formula & symmetry & case & method & result \\
\hline
F1 Gd1 Mo1 O4 & P2$_{1}$/c, No. 14 & - & r2SCAN & rms displacement of O along the a axis at 298 K 0.112 Å; rms vibrational amplitude of O in the b direction at 298 K 0.108 Å; O c-axis RMS displacement at 298 K 0.108 Å; rms displacement of F along the a axis at 298 K 0.118 Å; rms vibrational amplitude of F in the b direction at 298 K 0.103 Å; F c-axis RMS displacement at 298 K 0.101 Å \\
Fe1 P4 Ru1 & P2/m, No. 10 & for T = 300 K & r2SCAN & κ$_{L}$ 44 W m-1 K-1; lattice thermal conductivity without isotope scattering 47 W m-1 K-1; κ$_{lat}$ (grain size 100 nm) 25 W m-1 K-1; lattice thermal diffusivity 18 mm²/s; isochoric volumetric heat capacity 2.49 MJ/(m³ K); heat-capacity-weighted phonon–phonon linewidth in per cent of frequency 0.29 \\
anti-Ruddlesden-Popper Ba4Sb2O & I4/mmm & electrons & HSE06 + SOC & Seebeck coefficient S at T = 900 K and doping concentration 1e+18 cm⁻³ -476 μV/K; Seebeck coefficient S at T = 900 K and doping concentration 1e+19 cm⁻³ -289 μV/K; Seebeck coefficient S at T = 900 K and doping concentration 1e+20 cm⁻³ -125 μV/K \\
Rh2 Th1 & P6$_{3}$/mmc, No. 194 & - & PBEsol + SOC & ρ (I ∥ a) at 300 K 60 μΩ-cm; resistivity parallel to c at 300 K 80 μΩ-cm \\